Calculations on MnRu5Al4 [P4/mmm, No. 123] with r2SCAN meta-GGA yield a near-Fermi-level density of states (DOS, window half-width ≈ 0.2 eV) of 0.624 states/eV per atom, a spin polarisation in the vicinity of the Fermi level of 14.88 % and a largest single-site spin moment (m_max) of 3.061 μ_B.
Calculations on the Hf2Zr3N4(10-10) surface [P-3m1, No. 164] (d_slab = 11.1 Å) with HISS yield a near-Fermi-level density of states (DOS, window half-width ≈ 0.2 eV) of 0.373 states/eV per atom.
With vdW-DF3-opt2, we obtain for the WMoSiGe3(010) surface [Cm, No. 8] (d_slab = 9.8 Å) a near-Fermi-level density of states (DOS, window half-width ≈ 0.2 eV) of 0.560 states/eV per atom.
With r2SCAN meta-GGA, we obtain for Hf6ZnSn2 [P-62m, No. 189] a near-Fermi-level density of states (DOS, window half-width ≈ 0.2 eV) of 0.698 states/eV per atom.
With rev-vdW-DF2, we obtain for the Sc2SbTe(11-20) surface [R3m, No. 160] (d_slab = 6.0 Å) a near-Fermi-level density of states (DOS, window half-width ≈ 0.2 eV) of 0.709 states/eV per atom.
With r2SCAN meta-GGA, we obtain for Ru5Pt [P-6m2, No. 187] a near-Fermi-level density of states (DOS, window half-width ≈ 0.2 eV) of 0.891 states/eV per atom.
With r2SCAN+SOC, we obtain for the Y2CuGa(110) surface [P4/mmm, No. 123] (d_slab = 7.3 Å) a near-Fermi-level density of states (DOS, window half-width ≈ 0.2 eV) of 0.678 states/eV per atom.
With HSE06 hybrid DFT, we obtain for the (010) surface of Sr5Si4 [C2/m] (9.6 Å film) a near-Fermi-level density of states (DOS, window half-width ≈ 0.2 eV) of 0.413 states/eV per atom.
With DFT-LDA, we obtain for the Zr3Ti3SiAs2(10-10) surface [P-62m, No. 189] (d_slab = 17.9 Å) a near-Fermi-level density of states (DOS, window half-width ≈ 0.2 eV) of 0.711 states/eV per atom.
Calculations on the (100) surface of BaMnRuP2 [I-4m2] (3.9 Å film) with r2SCAN meta-GGA yield a near-Fermi-level density of states (DOS, window half-width ≈ 0.2 eV) of 0.517 states/eV per atom, a spin polarisation in the vicinity of the Fermi level of 30.03 % and a largest single-site spin moment (m_max) of 3.601 μ_B.
With HISS, we obtain for the ScZr4In(010) surface [Cmmm, No. 65] (d_slab = 7.1 Å) a near-Fermi-level density of states (DOS, window half-width ≈ 0.2 eV) of 1.677 states/eV per atom.
Calculations on the Hf5Te4(110) surface [I4/m, No. 87] (d_slab = 7.5 Å) with rev-vdW-DF2 yield a near-Fermi-level density of states (DOS, window half-width ≈ 0.2 eV) of 0.400 states/eV per atom.
With TM, we obtain for the RuPtZnAl(110) surface [F-43m, No. 216] (d_slab = 17.0 Å) (remark: doubtful) a near-Fermi-level density of states (DOS, window half-width ≈ 0.2 eV) of 0.485 states/eV per atom.
With mBEEF, we obtain for a (001) film of ZrTaSi (about 7 Å thick (on the ordered crystal's own axes)) a near-Fermi-level density of states (DOS, window half-width ≈ 0.2 eV) of 0.623 states/eV per atom.
Calculations on the (110) surface of CaMgYZn [P4mm] (7.6 Å film) with r2SCAN meta-GGA yield a near-Fermi-level density of states (DOS, window half-width ≈ 0.2 eV) of 0.877 states/eV per atom.
Calculations on the (100) surface of NiCu2Al [I-4m2] (5.4 Å film) with WC (remark: doubtful) yield a near-Fermi-level density of states (DOS, window half-width ≈ 0.2 eV) of 0.497 states/eV per atom.